Computed values

At the r2SCAN level, the (100) surface of Mg3S2Se [Immm] (3.7 Å film) shows a computed lowest direct bandgap of 2.626 eV.